Y2Pt4Ge3Si in P-4m2; DFT (r2SCAN); Y 4d partial density of states at the Fermi level per eV per Y atom 0.67; Pt 5d partial density of states at the Fermi level per eV per Pt atom 0.35; Ge 4s partial density of states at the Fermi level per eV per Ge atom 0.037; Ge 4p partial density of states at the Fermi level per eV per Ge atom 0.37; Si 3p partial density of states at the Fermi level per eV per Si atom 0.23
TiCoRuZn in P4mm; DFT (r2SCAN); bulk modulus 179 GPa
triclinic Rh₂NiF₁₂ in P1̄, No. 2; r2SCAN+U+rVV10; elastic tensor component C11 58.4 GPa; elastic tensor component C12 18.1 GPa; elastic tensor component C13 13.8 GPa; elastic tensor component C22 73.0 GPa; elastic tensor component C23 20.5 GPa; elastic tensor component C33 48.5 GPa
hexagonal AlCuHf in P6̄2m, No. 189; DFT (r2SCAN); Hf 5d partial density of states at the Fermi level per eV per Hf atom 0.52; Cu 3d partial density of states at the Fermi level per eV per Cu atom 0.093; Al 3p partial density of states at the Fermi level per eV per Al atom 0.16
tetragonal Au₇GeBi₂ in P4̄m2, No. 115; DFT (r2SCAN); magnitude of e²qQ/h at the Bi site 133 MHz; frequency of the uppermost Bi NQR line 22.0 MHz
orthorhombic CuPtY in Cmcm, No. 63; DFT (r2SCAN); imaginary part of the interband dielectric function at 0.5 eV 87; imaginary part of the interband dielectric function at 0.75 eV 64; imaginary part of the interband dielectric function at 1 eV 37; imaginary part of the interband dielectric function at 1.25 eV 22; imaginary part of the interband dielectric function at 1.5 eV 16; imaginary part of the interband dielectric function at 2 eV 12
TiVMoZn in P4mm; DFT (r2SCAN); net spin moment 0.0 Bohr magnetons per atom
monoclinic C₁₁H₁₈N₄S₃ in P2₁, No. 4; DFT (r2SCAN); r2SCAN band gap without spin-orbit coupling 2.65 eV